r2SCAN predicts that Zr2Pd9Ag (P4/mmm) has a C11 of 227 GPa, a C12 of 144 GPa, a C13 of 142 GPa, a C33 of 225 GPa, a C44 of 88.6 GPa and a C66 of 92.0 GPa.
r2SCAN+rVV10 predicts that C32H20N4 (P-1) has a formation energy relative to the convex hull of 232 meV/atom, a cohesive energy Ec of 5.50 eV/atom and a density of 1.36 g/cm^3.